{"formula": "PdNi₂Ga", "sg": "P4/mmm, No. 123", "case": "-1.6% (110) biaxial strain", "xc": "HSE06", "remark": "doubtful: it relaxed to a cell whose proportions differ from the given one's by over 8%", "density of states within about 0.2 eV of the Fermi level [states/eV per atom]": 0.241, "spin polarisation near the Fermi level [%]": -0.51, "largest spin moment on one atom [μB]": 0.755, "energy relative to the unstrained cell [meV/atom]": 6.155, "mean in-plane stress, positive in tension [GPa]": -4.917}
{"formula": "Ti₂Co", "sg": "I4/mcm, No. 140", "xc": "LDA", "density of states within about 0.2 eV of the Fermi level [states/eV per atom]": 1.307}
{"formula": "Ru₂O₅", "sg": "C2/m, No. 12", "xc": "r2SCAN", "density of states within about 0.2 eV of the Fermi level [states/eV per atom]": 0.353, "shear modulus (Hill average) [GPa]": 53.97, "Young's modulus (Hill average) [GPa]": 142.7, "Poisson's ratio (Hill average)": 0.322, "longitudinal speed of sound in a polycrystal [km/s]": 6.215, "transverse speed of sound in a polycrystal [km/s]": 3.185}
{"formula": "NiAgGaAl", "sg": "F4̄3m, No. 216", "case": "constrained to the NiCuGaAl lattice", "xc": "r2SCAN+rVV10", "density of states within about 0.2 eV of the Fermi level [states/eV per atom]": 0.204, "mean Fermi velocity [10⁵ m/s]": 11.68, "largest spin moment on one atom [μB]": 0.000}
{"formula": "Sn6O", "sg": "P-31m", "xc": "LDA", "density of states within about 0.2 eV of the Fermi level [states/eV per atom]": 0.573}
{"formula": "Sr₂Cu", "sg": "I4/mmm, No. 139", "xc": "r2SCAN+SOC", "remark": "doubtful", "density of states within about 0.2 eV of the Fermi level [states/eV per atom]": 0.892, "mean Fermi velocity [10⁵ m/s]": 4.252}
{"formula": "WAs2", "sg": "C2/m", "case": "+0.5% biaxial strain in the (001) plane", "xc": "r2SCAN", "density of states within about 0.2 eV of the Fermi level [states/eV per atom]": 0.374, "energy relative to the unstrained cell [meV/atom]": 0.835, "mean in-plane stress, positive in tension [GPa]": 1.410}
{"formula": "SrMg₂PtPb", "sg": "I4mm, No. 107", "xc": "LDA", "density of states within about 0.2 eV of the Fermi level [states/eV per atom]": 0.605}
{"formula": "Ta₂VSi₆", "sg": "C222, No. 21", "xc": "PBEsol", "density of states within about 0.2 eV of the Fermi level [states/eV per atom]": 0.396, "shear modulus (Hill average) [GPa]": 149.3, "Young's modulus (Hill average) [GPa]": 355.9, "Poisson's ratio (Hill average)": 0.192, "longitudinal speed of sound in a polycrystal [km/s]": 7.084, "transverse speed of sound in a polycrystal [km/s]": 4.375}
{"formula": "Ti₃TaIn₂", "sg": "P3̄m1, No. 164", "xc": "HSE06", "density of states within about 0.2 eV of the Fermi level [states/eV per atom]": 0.550, "shear modulus (Hill average) [GPa]": 57.13, "Young's modulus (Hill average) [GPa]": 149.7, "elastic constant C11 [GPa]": 213.1, "elastic constant C12 [GPa]": 118.2, "elastic constant C13 [GPa]": 70.50}
{"formula": "MoSnS₂Se₂", "sg": "P6̄m2, No. 187", "xc": "HSE06+D3(BJ)", "density of states within about 0.2 eV of the Fermi level [states/eV per atom]": 0.183}
{"formula": "Na₃HgF₆", "sg": "R3, No. 146", "case": "at p = 16 GPa", "xc": "PBEsol", "remark": "doubtful: the average over energy may be far from the value at the Fermi level itself, and can even change the other way", "density of states within about 0.2 eV of the Fermi level [states/eV per atom]": 0.914}
{"formula": "PtAg3", "sg": "Pm-3m", "case": "at 2 GPa", "xc": "LDA", "remark": "doubtful", "density of states within about 0.2 eV of the Fermi level [states/eV per atom]": 0.303}
{"formula": "Ti₃IrAgIn₃", "sg": "P6̄, No. 174", "xc": "LDA", "remark": "doubtful: the average over energy may be far from the value at the Fermi level itself, and can even change the other way", "density of states within about 0.2 eV of the Fermi level [states/eV per atom]": 0.804}
{"formula": "Mg₂NbAg₃", "sg": "P4/mmm, No. 123", "xc": "r2SCAN", "density of states within about 0.2 eV of the Fermi level [states/eV per atom]": 0.466, "Drude plasma energy (mean over directions) [eV]": 6.063, "Drude plasma energy (in the basal plane) [eV]": 6.723, "Drude plasma energy (along c) [eV]": 4.459, "resistivity times mean free path, ρλ (mean over directions) [10⁻¹⁶ Ω m²]": 10.75, "resistivity times mean free path, ρλ (in the basal plane) [10⁻¹⁶ Ω m²]": 8.959}
{"formula": "AgCuSn", "sg": "Amm2, No. 38", "xc": "LDA", "density of states within about 0.2 eV of the Fermi level [states/eV per atom]": 0.329, "mean Fermi velocity [10⁵ m/s]": 9.745}